When WMoCo intermetallic [Fddd, No. 70] is calculated with r2SCAN meta-GGA, the net moment is 0.00 μB per atom.